{"compound": "Sr₃Ag₄Si₂", "space_group": "C2/m", "method": "PET-MAD-S 1.6 (machine-learned potential)", "bulk modulus B0 [GPa]": 49}
{"compound": "K₂Mg₂SbBi", "space_group": "I-4m2", "method": "DFT (PBEsol)", "heat of formation [eV/atom]": -0.5}